Crystal, Case, Functional, Lowest Wiberg bond order from Ge to the ligand's carboxyl O, Highest Wiberg bond order from Ge to the ligand's carboxyl O, Lowest Wiberg bond order from Ge to the ligand's amine N, Highest Wiberg bond order from Ge to the ligand's amine N, Wiberg bond order from Ge to hydroxide
aqueous [Ge(C2H4NO2)2(OH)2], "octahedral, singlet, ligand bound by 2 amine N and 2 carboxyl O; ligand, in any protonation state: glycinate", ωB97M-V/SMD//B3LYP-D4 with no outer waters, 0.44, 0.45, 0.46, 0.47, 0.67